First-principles data

transition-state theory on r²SCAN+rVV10 with RPBE's prefactor predicts that a single Al adatom at a close-packed step of Ni(100) (remark: this method missed its lab check on barriers) has a rate per path of hopping on the terrace (25 °C) of 11 s⁻¹, a rate per path of hopping on the terrace (100 °C) of 2600 s⁻¹, a rate per path of hopping on the terrace (250 °C) of 1.3e+06 s⁻¹ and a rate per path of hopping on the terrace (400 °C) of 4.2e+07 s⁻¹.
transition-state theory on RPBE with PBEsol's prefactor gives a single Zn atom adsorbed at the B step edge (triangular microfacet) of Pd(111) (remark: the same calculation in r2SCAN+rVV10 missed its lab check on barriers; the slab's magnetism may be an artefact) a rate per path of hopping on the terrace (25 °C) of 3.3e+10 s⁻¹ and a rate per path of hopping on the terrace (100 °C) of 7.6e+10 s⁻¹.
transition-state theory on RPBE with PBEsol's prefactor gives a single Fe atom adsorbed at the B step edge (triangular microfacet) of Ru(0001) (remark: the same calculation in r2SCAN+rVV10 missed its lab check on barriers) a rate per path of hopping on the terrace (25 °C) of 1.9e+08 s⁻¹, a rate per path of hopping on the terrace (100 °C) of 1.3e+09 s⁻¹, a rate per path of hopping on the terrace (250 °C) of 1.2e+10 s⁻¹ and a rate per path of hopping on the terrace (400 °C) of 4.1e+10 s⁻¹.
transition-state theory on r²SCAN+rVV10 with PBEsol's prefactor gives the Ag monomer at an A step (square microfacet) on Rh(111) (remark: this method missed its lab check on barriers; the slab's magnetism may be an artefact; only a scale, as the barrier is under 3 kT) a rate per path of hopping on the terrace (100 °C) of 8.4e+10 s⁻¹, a rate per path of hopping on the terrace (250 °C) of 1.8e+11 s⁻¹ and a rate per path of hopping on the terrace (400 °C) of 2.9e+11 s⁻¹.
transition-state theory on r²SCAN+rVV10 gives a single Pt atom adsorbed at the B step edge (triangular microfacet) of Al(111) (remark: this method missed its lab check on barriers; the adatom is metastable, as it's lower once it enters or rearranges the surface; the prefactor is assumed, and may be tenfold off) a rate per path of hopping on the terrace (25 °C) of 2.4e+10 s⁻¹ and a rate per path of hopping on the terrace (100 °C) of 5.9e+10 s⁻¹.
transition-state theory on RPBE with r²SCAN+rVV10's prefactor predicts that a single Zn atom adsorbed at the B step edge (triangular microfacet) of Cu(111) (remark: the same calculation in r2SCAN+rVV10 missed its lab check on barriers; only a scale, as the barrier is under 3 kT) has a rate per path of hopping on the terrace (25 °C) of 3.1e+11 s⁻¹, a rate per path of hopping on the terrace (100 °C) of 4.3e+11 s⁻¹, a rate per path of hopping on the terrace (250 °C) of 6.3e+11 s⁻¹ and a rate per path of hopping on the terrace (400 °C) of 7.7e+11 s⁻¹.
transition-state theory on r²SCAN+rVV10 gives the Pt monomer at an A step (square microfacet) on Ag(111) (remark: this method missed its lab check on barriers; the adatom is metastable, as it's lower once it enters or rearranges the surface; only a scale, as the barrier is under 3 kT) a rate per path of hopping on the terrace (250 °C) of 1.5e+11 s⁻¹ and a rate per path of hopping on the terrace (400 °C) of 2.4e+11 s⁻¹.
transition-state theory on PBEsol gives a single Al adatom at a close-packed step of V(110) (remark: the same calculation in r2SCAN+rVV10 missed its lab check on barriers) a rate per path of hopping on the terrace (25 °C) of 5.9e+10 s⁻¹ and a rate per path of hopping on the terrace (100 °C) of 1.3e+11 s⁻¹.
transition-state theory on r²SCAN+rVV10 gives a single Al adatom at an A step (with a square microfacet) of Ir(111) (remark: this method missed its lab check on barriers) a rate per path of hopping on the terrace (25 °C) of 1.5e+08 s⁻¹, a rate per path of hopping on the terrace (100 °C) of 1.2e+09 s⁻¹, a rate per path of hopping on the terrace (250 °C) of 1.3e+10 s⁻¹ and a rate per path of hopping on the terrace (400 °C) of 4.8e+10 s⁻¹.
transition-state theory on RPBE with r²SCAN+rVV10's prefactor predicts that a single Mn adatom at an A step (with a square microfacet) of Au(111) (remark: the same calculation in r2SCAN+rVV10 missed its lab check on barriers) has a rate per path of hopping on the terrace (25 °C) of 3.2e+10 s⁻¹ and a rate per path of hopping on the terrace (100 °C) of 7e+10 s⁻¹.
transition-state theory on RPBE with PBEsol's prefactor gives a single Au atom adsorbed at the B step edge (triangular microfacet) of Ti(0001) (remark: the same calculation in r2SCAN+rVV10 missed its lab check on barriers) a rate per path of hopping on the terrace (25 °C) of 3.7e+10 s⁻¹.
transition-state theory on PBEsol with r²SCAN+rVV10's prefactor predicts that a single Zn adatom at an A-type step on Zn(0001) (remark: the same calculation in r2SCAN+rVV10 missed its lab check on barriers; only a scale, as the barrier is under 3 kT) has a rate per path of hopping on the terrace (25 °C) of 4.6e+11 s⁻¹, a rate per path of hopping on the terrace (100 °C) of 5.1e+11 s⁻¹, a rate per path of hopping on the terrace (250 °C) of 5.8e+11 s⁻¹ and a rate per path of hopping on the terrace (400 °C) of 6.2e+11 s⁻¹.
transition-state theory on r²SCAN+rVV10 with PBEsol's prefactor gives the Mg monomer at an A step (square microfacet) on Hf(0001) (remark: this method missed its lab check on barriers; the program warned about an electronic state; the slab's magnetism may be an artefact) a rate per path of hopping on the terrace (25 °C) of 5.4e+09 s⁻¹, a rate per path of hopping on the terrace (100 °C) of 1.9e+10 s⁻¹ and a rate per path of hopping on the terrace (250 °C) of 7.8e+10 s⁻¹.
transition-state theory on PBEsol with r²SCAN+rVV10's prefactor gives a single Mg adatom at a close-packed step of Pt(100) (remark: the same calculation in r2SCAN+rVV10 missed its lab check on barriers) a rate per path of hopping on the terrace (25 °C) of 1.2 s⁻¹, a rate per path of hopping on the terrace (100 °C) of 420 s⁻¹, a rate per path of hopping on the terrace (250 °C) of 340000 s⁻¹ and a rate per path of hopping on the terrace (400 °C) of 1.4e+07 s⁻¹.
transition-state theory on RPBE with PBEsol's prefactor predicts that a single Cu atom adsorbed at the B step edge (triangular microfacet) of Zr(0001) (remark: the same calculation in r2SCAN+rVV10 missed its lab check on barriers; the program warned about an electronic state; the slab's magnetism may be an artefact; only a scale, as the barrier is under 3 kT) has a rate per path of hopping on the terrace (25 °C) of 2e+11 s⁻¹, a rate per path of hopping on the terrace (100 °C) of 3e+11 s⁻¹, a rate per path of hopping on the terrace (250 °C) of 5.1e+11 s⁻¹ and a rate per path of hopping on the terrace (400 °C) of 6.7e+11 s⁻¹.
transition-state theory on RPBE with r²SCAN+rVV10's prefactor gives a single Cu atom adsorbed at the B step edge (triangular microfacet) of Re(0001) (remark: the same calculation in r2SCAN+rVV10 missed its lab check on barriers) a rate per path of hopping on the terrace (25 °C) of 1.1e+10 s⁻¹, a rate per path of hopping on the terrace (100 °C) of 3.1e+10 s⁻¹ and a rate per path of hopping on the terrace (250 °C) of 1.1e+11 s⁻¹.